According to scalar-relativistic r2SCAN, a free pair of neutral magnesium and tellurium atoms (lowest electronic state found, unrestricted calculation) has a mean-square total spin ⟨S²⟩ at a distance of 2 Å of 0.00, a mean-square total spin ⟨S²⟩ at a distance of 2.2 Å of 0.00 and a mean-square total spin ⟨S²⟩ at a distance of 2.4 Å of 0.00.
At the scalar-relativistic r2SCAN level, an isolated pair of neutral Cr and Mn atoms (lowest electronic state found, spin-unrestricted) shows a mean-square total spin ⟨S²⟩ at a distance of 1.1 Å of 0.76, a mean-square total spin ⟨S²⟩ at a distance of 1.2 Å of 0.75, a mean-square total spin ⟨S²⟩ at a distance of 1.3 Å of 0.89, a mean-square total spin ⟨S²⟩ at a distance of 1.4 Å of 1.02, a mean-square total spin ⟨S²⟩ at a distance of 1.5 Å of 1.54 and a mean-square total spin ⟨S²⟩ at a distance of 1.6 Å of 2.00.